{"compound": "TlInSe2O6F2", "space_group": "#6", "method": "DFT (PBEsol)", "ΔHf [eV per atom]": -1.22}
{"compound": "NiYSe", "space_group": "#38", "method": "SevenNet-0 (machine-learned potential)", "ΔHf [eV per atom]": -1.06}
{"compound": "Ba4MgSe5", "space_group": "R-3m", "method": "HSE06 hybrid DFT", "ΔHf [eV per atom]": -2.04}
{"compound": "aluminum antimonide (AlSb)", "space_group": "#136", "experiment": "AlSb (F-43m): formation enthalpy = -50.2 kJ/mol", "method": "RPA@r2SCAN", "ΔHf [eV per atom]": -0.24}
{"compound": "Ti4AlGe", "space_group": "I422", "method": "DFT-LDA", "remark": "doubtful: it includes the strain energy of another functional's geometry", "ΔHf [eV per atom]": -0.41}
{"compound": "Cd4PbS5", "space_group": "R3m", "method": "r2SCAN+rVV10", "remark": "doubtful: it includes the strain energy of another functional's geometry", "ΔHf [eV per atom]": -0.72}
{"compound": "HgHfPd", "space_group": "#129", "method": "DFT (PBEsol)", "ΔHf [eV per atom]": -0.41}
{"compound": "SnHg3Se2Te2", "space_group": "#42", "method": "DFT-LDA", "remark": "doubtful: it includes the strain energy of another functional's geometry", "ΔHf [eV per atom]": -0.16}
{"compound": "Zn3CdO2S2", "space_group": "C2", "method": "r2SCAN+D3(BJ)-ATM", "remark": "doubtful: it includes the strain energy of another functional's geometry", "ΔHf [eV per atom]": -1.20}
{"compound": "TaV2N3", "space_group": "#157", "method": "r2SCAN meta-GGA", "ΔHf [eV per atom]": -0.93}
{"compound": "MoCu3", "space_group": "#59", "method": "HSE06 hybrid DFT", "ΔHf [eV per atom]": 0.49}
{"compound": "In3Ga2P5", "space_group": "#119", "method": "PET-OMAD-S (machine-learned potential)", "ΔHf [eV per atom]": -0.26}
{"compound": "La3Zn", "space_group": "#123", "method": "r2SCAN+D4", "ΔHf [eV per atom]": -0.16}
{"compound": "AuZn3", "space_group": "Pm-3m", "experiment": "AuZn3 (Pm-3n): formation enthalpy = -93.8 kJ/mol (298 K)", "method": "HSE06 hybrid DFT", "ΔHf [eV per atom]": -0.14}
{"compound": "TiGe3C4", "space_group": "#156", "method": "rSCAN", "ΔHf [eV per atom]": 0.22}
{"compound": "Ca2SiSe2S2", "space_group": "#9", "method": "DFT (PBEsol)", "ΔHf [eV per atom]": -1.46}